{"formula": "hexagonal ReIr", "sg": "P-6m2", "xc": "DFT (r2SCAN)", "surface energy for the energetically favored orientation and termination [J/m2]": 2.26, "Φ (lowest-energy face, lowest-energy termination) [eV]": 5.05}
{"formula": "MnFe3Al4", "sg": "P4/mmm", "xc": "DFT (r2SCAN)", "surface energy for the energetically favored orientation and termination [J/m2]": 2.01, "Φ (lowest-energy face, lowest-energy termination) [eV]": 4.54, "Al fraction of the lowest-energy surface in top view [%]": 96}
{"formula": "LiBi4S7", "sg": "P-3m1", "xc": "r2SCAN+rVV10", "surface energy for the energetically favored orientation and termination [J/m2]": 0.13, "Φ (lowest-energy face, lowest-energy termination) [eV]": 6.16}
{"formula": "Pt4Cu", "sg": "I4/m", "xc": "DFT (r2SCAN)", "surface energy for the energetically favored orientation and termination [J/m2]": 1.57, "Φ (lowest-energy face, lowest-energy termination) [eV]": 5.75}
{"formula": "orthorhombic TlNb3O8", "sg": "Cmcm", "xc": "DFT (r2SCAN)", "surface energy for the energetically favored orientation and termination [J/m2]": 0.15}
{"formula": "orthorhombic Sr2NiPdB2N2", "sg": "Pccm", "xc": "DFT (r2SCAN)", "surface energy for the energetically favored orientation and termination [J/m2]": 0.59, "Φ (lowest-energy face, lowest-energy termination) [eV]": 1.32}
{"formula": "tetragonal Bi2MgO6", "sg": "I4/m", "xc": "DFT (r2SCAN)", "surface energy for the energetically favored orientation and termination [J/m2]": 0.37}
{"formula": "RbSc4S6", "sg": "P21/m", "xc": "DFT (r2SCAN)", "surface energy for the energetically favored orientation and termination [J/m2]": 0.28, "Φ (lowest-energy face, lowest-energy termination) [eV]": 0.90}
{"formula": "monoclinic Rb3Y18Sn4Se17", "sg": "C2/m", "xc": "DFT (PBEsol)", "surface energy for the energetically favored orientation and termination [J/m2]": 0.41}
{"formula": "tetragonal BaCu9Al2", "sg": "I41/amd", "xc": "DFT (r2SCAN)", "surface energy for the energetically favored orientation and termination [J/m2]": 0.60}
{"formula": "cubic Y3ThN4", "sg": "Pm-3m", "xc": "DFT (r2SCAN)", "surface energy for the energetically favored orientation and termination [J/m2]": 0.94, "Φ (lowest-energy face, lowest-energy termination) [eV]": 1.69}
{"formula": "orthorhombic BaLaPtSi3", "sg": "Cmme", "xc": "DFT (r2SCAN)", "surface energy for the energetically favored orientation and termination [J/m2]": 0.76}
{"formula": "tetragonal CsSc19C14", "sg": "I4/m", "xc": "DFT (r2SCAN)", "surface energy for the energetically favored orientation and termination [J/m2]": 0.71}
{"formula": "tetragonal Sr2YSe3", "sg": "I4/mmm", "xc": "r2SCAN+rVV10", "surface energy for the energetically favored orientation and termination [J/m2]": 0.52}
{"formula": "tetragonal Mg3Ni3Al2", "sg": "P4/mmm", "xc": "DFT (r2SCAN)", "surface energy for the energetically favored orientation and termination [J/m2]": 0.80, "Φ (lowest-energy face, lowest-energy termination) [eV]": 3.64}
{"formula": "orthorhombic Cr2Mn7Si2B9", "sg": "Cmcm", "case": "element: Si", "xc": "DFT (r2SCAN)", "surface energy for the energetically favored orientation and termination [J/m2]": 1.61, "Φ (lowest-energy face, lowest-energy termination) [eV]": 5.02, "Si fraction of the lowest-energy surface in top view [%]": 86}
{"formula": "SrN2", "sg": "I4/mmm", "xc": "DFT (r2SCAN)", "surface energy for the energetically favored orientation and termination [J/m2]": 0.45}
{"formula": "Ba3Sr2Sc4NbO13", "sg": "P4/mmm", "xc": "DFT (PBEsol)", "surface energy for the energetically favored orientation and termination [J/m2]": 0.41, "Φ (lowest-energy face, lowest-energy termination) [eV]": 1.57}
{"formula": "trigonal Zr3Co5Si", "sg": "P-3m1", "case": "element: Si", "xc": "DFT (PBEsol)", "surface energy for the energetically favored orientation and termination [J/m2]": 2.13, "Φ (lowest-energy face, lowest-energy termination) [eV]": 3.50, "Si fraction of the lowest-energy surface in top view [%]": 34}
{"formula": "BaLa2SbTe2", "sg": "P-3m1", "xc": "r2SCAN+rVV10", "surface energy for the energetically favored orientation and termination [J/m2]": 0.55, "Φ (lowest-energy face, lowest-energy termination) [eV]": 2.78}
{"formula": "tetragonal Li5IrSn2", "sg": "P-4m2", "case": "element: Ir", "xc": "DFT (r2SCAN)", "surface energy for the energetically favored orientation and termination [J/m2]": 0.63, "Φ (lowest-energy face, lowest-energy termination) [eV]": 3.61, "Ir fraction of the lowest-energy surface in top view [%]": 0.00}
{"formula": "NaY4Th3As6Te2", "sg": "R-3m", "xc": "DFT (r2SCAN)", "surface energy for the energetically favored orientation and termination [J/m2]": 0.44, "Φ (lowest-energy face, lowest-energy termination) [eV]": 1.99}
{"formula": "rhombohedral La3O4", "sg": "R-3m", "xc": "DFT (r2SCAN)", "surface energy for the energetically favored orientation and termination [J/m2]": 0.69, "Φ (lowest-energy face, lowest-energy termination) [eV]": 2.57}
{"formula": "orthorhombic Ba4Nb9HO16", "sg": "Cmmm", "xc": "DFT (r2SCAN)", "surface energy for the energetically favored orientation and termination [J/m2]": 0.61, "Φ (lowest-energy face, lowest-energy termination) [eV]": 1.00}
{"formula": "hexagonal La4Be63Si4", "sg": "P-6", "case": "element: Si", "xc": "DFT (r2SCAN)", "surface energy for the energetically favored orientation and termination [J/m2]": 1.55, "Φ (lowest-energy face, lowest-energy termination) [eV]": 4.89, "Si fraction of the lowest-energy surface in top view [%]": 59}
{"formula": "tetragonal Ta2Ni5Pd", "sg": "P4/mmm", "case": "element: Pd", "xc": "DFT (r2SCAN)", "surface energy for the energetically favored orientation and termination [J/m2]": 2.11, "Φ (lowest-energy face, lowest-energy termination) [eV]": 4.92, "Pd fraction of the lowest-energy surface in top view [%]": 81}
{"formula": "Ra5Sb4Te3", "sg": "C2/m", "xc": "r2SCAN+rVV10", "surface energy for the energetically favored orientation and termination [J/m2]": 0.35}
{"formula": "monoclinic Mn5AlB6", "sg": "P21/m", "xc": "DFT (r2SCAN)", "surface energy for the energetically favored orientation and termination [J/m2]": 1.86, "Φ (lowest-energy face, lowest-energy termination) [eV]": 4.29, "Al fraction of the lowest-energy surface in top view [%]": 29}
{"formula": "monoclinic LiCuO2", "sg": "C2/m", "xc": "r2SCAN+rVV10", "surface energy for the energetically favored orientation and termination [J/m2]": 0.29}
{"formula": "Ti7Al3B20", "sg": "P6/mmm", "case": "element: Al", "xc": "DFT (r2SCAN)", "surface energy for the energetically favored orientation and termination [J/m2]": 1.25, "Φ (lowest-energy face, lowest-energy termination) [eV]": 4.57, "Al fraction of the lowest-energy surface in top view [%]": 98}
{"formula": "La2Al2B9", "sg": "I4/mmm", "case": "element: Al", "xc": "DFT (r2SCAN)", "surface energy for the energetically favored orientation and termination [J/m2]": 1.08, "Φ (lowest-energy face, lowest-energy termination) [eV]": 2.88, "Al fraction of the lowest-energy surface in top view [%]": 77}
{"formula": "tetragonal BaLa3W8Si8C4", "sg": "P4/mmm", "xc": "DFT (r2SCAN)", "surface energy for the energetically favored orientation and termination [J/m2]": 0.39, "Φ (lowest-energy face, lowest-energy termination) [eV]": 2.29}